Simulation summary

Crystal & Symmetry & System & Theory & Remark & Result \\
\hline
LuRu2Si2 & I4/mmm & neutral Lu vacancy, 25-atom cell & PBE & - & electronic DOS in a window of about ±0.4 eV centered on the Fermi energy 0.503 states/eV per atom \\
WTiTeSe3 & - & sheet & WC & - & electronic DOS in a window of about ±0.4 eV centered on the Fermi energy 0.588 states/eV per atom; mixing energy relative to isostructural WTiTe4 and WTiSe4 sheets -4.709 meV per atom \\
TaWMo2N4 & P3m1 & - & PBEsol & - & electronic DOS in a window of about ±0.4 eV centered on the Fermi energy 0.342 states/eV per atom \\
HfSnTe3S & Pm & neutral sulfur-on-tin antisite, supercell size: 24 atoms & PBE+D3(BJ) & doubtful: the average over energy may be far from the value at the Fermi level itself, and can even change the other way & electronic DOS in a window of about ±0.4 eV centered on the Fermi energy 0.301 states/eV per atom \\
δ-MoN & P63mc & neutral molybdenum vacancy (site 1 of 2), supercell size: 32 atoms & PBEsol & - & electronic DOS in a window of about ±0.4 eV centered on the Fermi energy 0.429 states/eV per atom \\
Ti2InC MAX phase & - & cadmium substituting for indium, substituted fraction x = 1/8 & PW91 & - & electronic DOS in a window of about ±0.4 eV centered on the Fermi energy 0.425 states/eV per atom \\
Hf8C5 & R-3m & O substituting for C (site 3 of 3), 1 in 10 & r2SCAN & - & electronic DOS in a window of about ±0.4 eV centered on the Fermi energy 0.349 states/eV per atom \\
α-Bi2Pd & C2/m & tin substituting for bismuth (3-fold site), 12.5% Sn substitution & r2SCAN+SOC & - & electronic DOS in a window of about ±0.4 eV centered on the Fermi energy 0.428 states/eV per atom \\
PtTe2 & P-3m1 & Bi substituting for Te, 1 in 18 & r2SCAN & - & electronic DOS in a window of about ±0.4 eV centered on the Fermi energy 0.332 states/eV per atom \\
Pt3SSe5 & R3 & bismuth substituting for selenium (site 2 of 3), 5% Bi substitution & r2SCAN+D3(BJ) & - & electronic DOS in a window of about ±0.4 eV centered on the Fermi energy 0.173 states/eV per atom \\
Si3CGe2 & Cm & phosphorus substituting for carbon (site 1 of 2), substituted fraction x = 1/6 & GFN1-xTB (tight binding) & - & electronic DOS in a window of about ±0.4 eV centered on the Fermi energy 0.143 states/eV per atom \\
Si4Ge3C & P-43m & - & PBE+D3(BJ) & - & electronic DOS in a window of about ±0.4 eV centered on the Fermi energy 0.090 states/eV per atom \\